Compound  System  Functional  Remark  Ionisation potential at the positive polar surface [eV]  Ionisation potential at the negatively polarised face [eV]  χ (P⁺ surface) [eV]  Electron affinity (negative polarization face) [eV]  Computed energy gap (counting any surface states) [eV]
a free-standing (101) film of 8 cation layers cut from polar orthorhombic (Pca21) Hf0.5Zr0.5O2  polar axis c, Hf and Zr in alternate planes, with 3 × (O replaced by 2 F) on each face per 37 Å² cell  r2SCAN+rVV10  not checked against measurements; the k-mesh can miss a band edge  8.87  9.82  4.49  5.45  4.38